DFT results

formula & space group & system & theory & remark & result \\
\hline
4H-SiC & P63mc & interstitial Pt, 4H polytype, charge -2, atom: Pt with 3 C at 2.03 to 2.38 Å and 5 Si at 2.15 to 2.57 Å, part of the defect & HSE06 ΔSCF on r2SCAN geometries & such values missed their lab check, which had only other elements & Pt 4f core-level shift with respect to the platinum interstitial in the 0 charge state -1.31 eV \\
pair of Pt(111) electrodes separated by amorphous HfO2 & - & Pt atom (bonded to 1 O at 2.02 Å and 9 Pt at 2.62 to 3.04 Å; bonded to the added O; 2.3 Å into the electrode from the electrode's outer plane) at interstitial O (2.9 Å into the electrode from the electrode's outer plane) in a stack & r2SCAN ΔSCF & atoms' shifts narrowly missed their lab check; one small model of the interface; the stack has a lower, rebuilt form; includes a wider rearrangement of the stack & ΔBE (Pt 4f, same atom, with defect minus without) 0.51 eV \\